Calculated properties

Crystal; Space group; Case; Method; Surface energy γ [J m-2]
Nb2IrB2; Pnnm; (221) surface; DFT (r2SCAN); 2.6
Ta11NiSi24 (021); C2; without spin polarization; DFT (r2SCAN); 2.0
LaNi2PtB (011); Imma; without spin polarization; DFT (r2SCAN); 1.4
SrAg9Zn2 (112); I4_1/amd; -; DFT (r2SCAN); 0.9
MnCo3B4 (012); Pm; without spin polarization; DFT (r2SCAN); 2.4
Cu2InTe3 (22-1); Cc; -; r2SCAN+rVV10; 0.6
KNd2CuS4 (001); Cmcm; -; DFT (r2SCAN); 0.5
Ag2CdSiTe3Se; P1; (101) surface; DFT (r2SCAN); 0.3